Simulation summary

crystal	space group	theory	result
ScSbO3	Pnma	DFT-r2SCAN	G-modulus 71 GPa; modulus of elasticity in tension 182 GPa
PbCoSiO4	Cc	r2SCAN+U	ΔH_f -2.11 eV/atom
KNaLiAs	R3m	DFT-r2SCAN	ΔH_f -0.57 eV/atom
Ta4SrO8	Cm	DFT-r2SCAN	ΔH_f -2.94 eV/atom